Calculations on polar orthorhombic (Pca21) ZrO2 with Ge on 6.25% of the cation sites ((111) thin film, in-plane biaxial strain +2%, one Zr30Ge2O64 quasirandom supercell, homogeneous ferroelectric switching along the polar/spacer layer-exchange path) with GGA-PBEsol (remark: the same calculation in r2SCAN+rVV10 missed its lab check; the polar phase is strongly distorted; real films switch at far lower fields) yield an intrinsic coercive field for forward switching, from the steepest slope of the energy path of 3.7 MV/cm and an Ec,int from the path's maximum slope, backward direction of 3.6 MV/cm.
Calculations on wurtzite Al0.83Sc0.17N alloyed with Y at 12.5% of the cation sites (cell relaxed to zero stress, single Al34Sc8Y6N48 SQS, all units switched together via the layered hexagonal phase) with r2SCAN meta-GGA (remark: the same calculation in r2SCAN+rVV10 missed its lab check; real films switch at far lower fields) yield an intrinsic coercive field for forward switching, from the steepest slope of the energy path of 18.8 MV/cm and an Ec,int from the path's maximum slope, backward direction of 20.6 MV/cm.
Calculations on polar o-ZrO2 with 3.12% of the cations replaced by Ca and 1.56% of the O sites left vacant as compensation ((001) thin film, in-plane biaxial strain -1%, one Zr31CaO63 quasirandom supercell, homogeneous ferroelectric switching along the polar/spacer layer-exchange path) with r2SCAN+rVV10 (remark: this method missed its lab check; real films switch at far lower fields) yield an intrinsic coercive field for forward switching, from the steepest slope of the energy path of 8.0 MV/cm and an Ec,int from the path's maximum slope, backward direction of 7.1 MV/cm.
Calculations on wurtzite Al0.75Sc0.25N with In on 4.17% of the cation sites (stress-free, one quasi-random Al34Sc12In2N48 cell, uniform polarization reversal through the layered hexagonal structure) with DFT-LDA (remark: the same calculation in r2SCAN+rVV10 missed its lab check; real films switch at far lower fields) yield an intrinsic coercive field for forward switching, from the steepest slope of the energy path of 15.4 MV/cm and an Ec,int from the path's maximum slope, backward direction of 14.6 MV/cm.
With r2SCAN+rVV10, we obtain for HfO2 (polar orthorhombic, No. 29) doped with Lu and Nb on 12.5% and 12.5% of the cation sites respectively (no applied stress, Hf24Lu4Nb4O64 quasirandom supercell (one configuration), homogeneous reversal via polar-spacer layer interchange) (remark: this method missed its lab check; another path to the same state is lower; real films switch at far lower fields) an intrinsic coercive field for forward switching, from the steepest slope of the energy path of 13.5 MV/cm and an Ec,int from the path's maximum slope, backward direction of 13.3 MV/cm.
Calculations on polar orthorhombic (Pca21) Hf0.5Zr0.5O2 with Ge on 6.25% of the cation sites ((111) film at -2% biaxial strain, one quasi-random Hf15Zr15Ge2O64 cell, uniform polarization reversal with the polar and spacer layers swapping roles) with r2SCAN+rVV10 (remark: this method missed its lab check; real films switch at far lower fields) yield an intrinsic coercive field for forward switching, from the steepest slope of the energy path of 8.1 MV/cm and an Ec,int from the path's maximum slope, backward direction of 6.9 MV/cm.
With GGA-PBEsol, we obtain for polar orthorhombic (Pca21) ZrO2 with Y on 6.25% of the cation sites and compensating vacancies on 1.56% of the O sites, with the dopants filling adjacent cation planes in turn, normal to the polar phase's b axis (stress-free, Zr30Y2O63 cell, uniform polarization reversal with the polar and spacer layers swapping roles) (remark: the same calculation in r2SCAN+rVV10 missed its lab check; real films switch at far lower fields) an intrinsic coercive field for forward switching, from the steepest slope of the energy path of 7.4 MV/cm and an Ec,int from the path's maximum slope, backward direction of 6.3 MV/cm.
With r2SCAN+rVV10, we obtain for polar o-Hf0.5Zr0.5O2 with 6.25% of the cations replaced by Gd and 1.56% of the O sites left vacant as compensation ((001) thin film, in-plane biaxial strain +1%, one Hf15Zr15Gd2O63 quasirandom supercell, homogeneous ferroelectric switching along the polar/spacer layer-exchange path) (remark: this method missed its lab check; real films switch at far lower fields) an intrinsic coercive field for forward switching, from the steepest slope of the energy path of 14.5 MV/cm and an Ec,int from the path's maximum slope, backward direction of 18.9 MV/cm.
Calculations on polar orthorhombic (Pca21) ZrO2 with Ce on 9.38% of the cation sites (fully relaxed, one Zr29Ce3O64 SQS, uniform switching through the tetragonal P4_2/nmc structure) with r2SCAN meta-GGA (remark: the same calculation in r2SCAN+rVV10 missed its lab check; real films switch at far lower fields) yield an intrinsic coercive field for forward switching, from the steepest slope of the energy path of 7.6 MV/cm and an Ec,int from the path's maximum slope, backward direction of 6.9 MV/cm.
Calculations on polar orthorhombic (Pca21) HfO2 with Ce on 18.8% of the cation sites (fully relaxed, one Hf26Ce6O64 SQS, uniform switching through the tetragonal P4_2/nmc structure) with r2SCAN meta-GGA (remark: the same calculation in r2SCAN+rVV10 missed its lab check; real films switch at far lower fields) yield an intrinsic coercive field for forward switching, from the steepest slope of the energy path of 10.7 MV/cm and an Ec,int from the path's maximum slope, backward direction of 9.7 MV/cm.
With r2SCAN meta-GGA, we obtain for wurtzite AlN alloyed with La at 4.17% of the cation sites (cell relaxed to zero stress, single Al46La2N48 SQS, all units switched together via the layered hexagonal phase) (remark: the same calculation in r2SCAN+rVV10 missed its lab check; real films switch at far lower fields) an intrinsic coercive field for forward switching, from the steepest slope of the energy path of 33.3 MV/cm and an Ec,int from the path's maximum slope, backward direction of 33.3 MV/cm.
Calculations on polar o-ZrO2 with 12.5% of the cations replaced by Sb and 3.12% of the O sites left vacant as compensation (zero pressure, single Zr28Sb4O62 SQS realization, uniform (no nucleation or domain walls) switching via Pbcm with through-plane O displacement past the cations) with GGA-PBEsol (remark: the same calculation in r2SCAN+rVV10 missed its lab check; real films switch at far lower fields) yield an intrinsic coercive field for forward switching, from the steepest slope of the energy path of 13.9 MV/cm and an Ec,int from the path's maximum slope, backward direction of 12.7 MV/cm.
Calculations on orthorhombic Pca2₁ ZrO2 ((001) film at +2% in-plane biaxial strain, single-domain switching, polar and nonpolar (spacer) layers trading places) with r2SCAN+rVV10 (remark: this method missed its lab check; real films switch at far lower fields) yield an intrinsic coercive field for forward switching, from the steepest slope of the energy path of 9.6 MV/cm and an Ec,int from the path's maximum slope, backward direction of 9.5 MV/cm.
Calculations on polar orthorhombic (Pca21) HfO2 with Ce on 3.12% of the cation sites (zero pressure, single Hf31CeO64 SQS realization, uniform (no nucleation or domain walls) switching via Pbcm with through-plane O displacement past the cations) with r2SCAN+rVV10 (remark: this method missed its lab check; real films switch at far lower fields) yield an intrinsic coercive field for forward switching, from the steepest slope of the energy path of 17.1 MV/cm and an Ec,int from the path's maximum slope, backward direction of 17.0 MV/cm.
Calculations on HfO2:(Y,F) in the polar Pca2₁ phase, 3.12% cation-site Y and 1.56% anion-site F (zero pressure, single Hf31YO63F SQS realization, uniform (no nucleation or domain walls) switching via Pbcm with through-plane O displacement past the cations) with DFT-LDA (remark: the same calculation in r2SCAN+rVV10 missed its lab check; real films switch at far lower fields) yield an intrinsic coercive field for forward switching, from the steepest slope of the energy path of 18.1 MV/cm and an Ec,int from the path's maximum slope, backward direction of 18.1 MV/cm.
Calculations on Al-substituted polar orthorhombic Hf0.5Zr0.5O2 with Al on 6.25% of cation sites, having compensating vacancies on 1.56% and uncompensated vacancies on 1.56% of its O sites (fully relaxed, one Hf15Zr15Al2O62 SQS, uniform switching through the tetragonal P4_2/nmc structure) with DFT-LDA (remark: the same calculation in r2SCAN+rVV10 missed its lab check; the tetragonal structure is distorted; real films switch at far lower fields) yield an intrinsic coercive field for forward switching, from the steepest slope of the energy path of 9.7 MV/cm and an Ec,int from the path's maximum slope, backward direction of 4.9 MV/cm.
With GGA-PBEsol, we obtain for polar orthorhombic (Pca21) Hf0.5Zr0.5O2 with Ti on 6.25% of the cation sites ((001) thin film, in-plane biaxial strain 0%, one Hf15Zr15Ti2O64 quasirandom supercell, homogeneous ferroelectric switching along the Pbcm path in which O²⁻ penetrates the cation planes) (remark: the same calculation in r2SCAN+rVV10 missed its lab check; real films switch at far lower fields) an intrinsic coercive field for forward switching, from the steepest slope of the energy path of 15.4 MV/cm and an Ec,int from the path's maximum slope, backward direction of 15.5 MV/cm.
With r2SCAN+rVV10, we obtain for HfO2:(La,F) in the polar Pca2₁ phase, 3.12% cation-site La and 1.56% anion-site F (zero pressure, single Hf31LaO63F SQS realization, uniform (no nucleation or domain walls) switching via Pbcm with through-plane O displacement past the cations) (remark: this method missed its lab check; real films switch at far lower fields) an intrinsic coercive field for forward switching, from the steepest slope of the energy path of 16.9 MV/cm and an Ec,int from the path's maximum slope, backward direction of 16.9 MV/cm.
Calculations on polar orthorhombic (Pca21) Hf0.5Zr0.5O2 with Ca on 6.25% of the cation sites and compensating vacancies on 3.12% of the O sites (stress-free, one quasi-random Hf15Zr15Ca2O62 cell, uniform polarization reversal with the polar and spacer layers swapping roles) with r2SCAN+rVV10 (remark: this method missed its lab check; real films switch at far lower fields) yield an intrinsic coercive field for forward switching, from the steepest slope of the energy path of 7.7 MV/cm and an Ec,int from the path's maximum slope, backward direction of 3.8 MV/cm.
With DFT-LDA, we obtain for polar orthorhombic (Pca21) Hf0.5Zr0.5O2 with Be on 3.12% of the cation sites and compensating vacancies on 1.56% of the O sites (stress-free, one quasi-random Zr16Hf15BeO63 cell, uniform polarization reversal through the tetragonal structure) (remark: the same calculation in r2SCAN+rVV10 missed its lab check; real films switch at far lower fields) an intrinsic coercive field for forward switching, from the steepest slope of the energy path of 12.3 MV/cm and an Ec,int from the path's maximum slope, backward direction of 9.3 MV/cm.
With r2SCAN meta-GGA, we obtain for polar o-ZrO2 with 3.12% of the cations replaced by Ba and 1.56% of the O sites left vacant as compensation (no applied stress, Zr31BaO63 quasirandom supercell (one configuration), homogeneous reversal via polar-spacer layer interchange) (remark: the same calculation in r2SCAN+rVV10 missed its lab check; real films switch at far lower fields) an intrinsic coercive field for forward switching, from the steepest slope of the energy path of 9.0 MV/cm and an Ec,int from the path's maximum slope, backward direction of 7.3 MV/cm.
With GGA-PBEsol, we obtain for polar orthorhombic (Pca21) HfO2 with Gd on 6.25% of the cation sites, Ce on 3.12% of the cation sites and compensating vacancies on 1.56% of the O sites (stress-free, one quasi-random Hf29Gd2CeO63 cell, uniform polarization reversal with the polar and spacer layers swapping roles) (remark: the same calculation in r2SCAN+rVV10 missed its lab check; another path to the same state is lower; real films switch at far lower fields) an intrinsic coercive field for forward switching, from the steepest slope of the energy path of 15.4 MV/cm and an Ec,int from the path's maximum slope, backward direction of 11.2 MV/cm.
Calculations on wurtzite AlN alloyed with Sc at 27.1% of the cation sites (biaxially strained (+1%) (0001) film, single Al35Sc13N48 SQS, coherent polarization reversal through the layered hexagonal phase) with DFT-LDA (remark: the same calculation in r2SCAN+rVV10 missed its lab check; real films switch at far lower fields) yield an intrinsic coercive field for forward switching, from the steepest slope of the energy path of 18.0 MV/cm and an Ec,int from the path's maximum slope, backward direction of 17.6 MV/cm.
With r2SCAN meta-GGA, we obtain for orthorhombic Pca2_1 HfO2 with La and Y on 6.25% and 6.25% of the cation sites and compensating V_O on 3.12% of the O sites (fully relaxed, one Hf28La2Y2O62 SQS, uniform switching through the tetragonal P4_2/nmc structure) (remark: the same calculation in r2SCAN+rVV10 missed its lab check; includes an atom's hop to another site; the tetragonal structure is distorted; real films switch at far lower fields) an intrinsic coercive field for forward switching, from the steepest slope of the energy path of 9.7 MV/cm and an Ec,int from the path's maximum slope, backward direction of 13.6 MV/cm.
Calculations on polar orthorhombic (Pca21) ZrO2 with Ni on 6.25% of the cation sites and compensating vacancies on 3.12% of the O sites (stress-free, one quasi-random Zr30Ni2O62 cell, uniform polarization reversal with oxygen crossing the cation planes, through Pbcm) with GGA-PBEsol (remark: the same calculation in r2SCAN+rVV10 missed its lab check; real films switch at far lower fields) yield an intrinsic coercive field for forward switching, from the steepest slope of the energy path of 23.6 MV/cm and an Ec,int from the path's maximum slope, backward direction of 10.5 MV/cm.
With r2SCAN meta-GGA, we obtain for polar o-ZrO2 with 6.25% of the cations replaced by Zn and 3.12% of the O sites left vacant as compensation (no applied stress, Zr30Zn2O62 quasirandom supercell (one configuration), homogeneous reversal via polar-spacer layer interchange) (remark: the same calculation in r2SCAN+rVV10 missed its lab check; real films switch at far lower fields) an intrinsic coercive field for forward switching, from the steepest slope of the energy path of 5.5 MV/cm and an Ec,int from the path's maximum slope, backward direction of 1.9 MV/cm.
Calculations on polar orthorhombic (Pca21) ZrO2 with Ti on 12.5% of the cation sites (zero pressure, single Zr28Ti4O64 SQS realization, uniform (no nucleation or domain walls) switching via Pbcm with through-plane O displacement past the cations) with GGA-PBEsol (remark: the same calculation in r2SCAN+rVV10 missed its lab check; real films switch at far lower fields) yield an intrinsic coercive field for forward switching, from the steepest slope of the energy path of 12.3 MV/cm and an Ec,int from the path's maximum slope, backward direction of 12.2 MV/cm.
Calculations on wurtzite Al0.83Sc0.17N alloyed with In at 16.7% of the cation sites (cell relaxed to zero stress, single Al32Sc8In8N48 SQS, all units switched together via the layered hexagonal phase) with r2SCAN meta-GGA (remark: the same calculation in r2SCAN+rVV10 missed its lab check; real films switch at far lower fields) yield an intrinsic coercive field for forward switching, from the steepest slope of the energy path of 27.0 MV/cm and an Ec,int from the path's maximum slope, backward direction of 27.7 MV/cm.
With r2SCAN+rVV10, we obtain for HfO2 (polar orthorhombic, No. 29) doped with Al and Nb on 3.12% and 3.12% of the cation sites respectively (fully relaxed, one Hf30AlNbO64 SQS, uniform switching through the tetragonal P4_2/nmc structure) (remark: this method missed its lab check; the tetragonal structure is distorted; real films switch at far lower fields) an intrinsic coercive field for forward switching, from the steepest slope of the energy path of 15.8 MV/cm and an Ec,int from the path's maximum slope, backward direction of 15.3 MV/cm.
With r2SCAN meta-GGA, we obtain for polar orthorhombic (Pca21) HfO2 with Be on 3.12% of the cation sites and compensating vacancies on 1.56% of the O sites (stress-free, one quasi-random Hf31BeO63 cell, uniform polarization reversal with oxygen crossing the cation planes, through Pbcm) (remark: the same calculation in r2SCAN+rVV10 missed its lab check; real films switch at far lower fields) an intrinsic coercive field for forward switching, from the steepest slope of the energy path of 25.7 MV/cm and an Ec,int from the path's maximum slope, backward direction of 18.3 MV/cm.
With DFT-LDA, we obtain for In-doped wurtzite AlN with In on 16.7% of cation sites, filling adjacent (0001) planes one after another (Al40In8N48 cell relaxed to zero stress, spatially uniform P reversal passing through the layered hexagonal configuration) (remark: the same calculation in r2SCAN+rVV10 missed its lab check; real films switch at far lower fields) an intrinsic coercive field for forward switching, from the steepest slope of the energy path of 33.1 MV/cm and an Ec,int from the path's maximum slope, backward direction of 33.5 MV/cm.
With DFT-LDA, we obtain for wurtzite Zn0.67Mg0.33O alloyed with Sr at 8.33% of the cation sites (cell relaxed to zero stress, single Zn28Mg16Sr4O48 SQS, all units switched together via the layered hexagonal phase) (remark: the same calculation in r2SCAN+rVV10 missed its lab check; real films switch at far lower fields) an intrinsic coercive field for forward switching, from the steepest slope of the energy path of 12.0 MV/cm and an Ec,int from the path's maximum slope, backward direction of 13.2 MV/cm.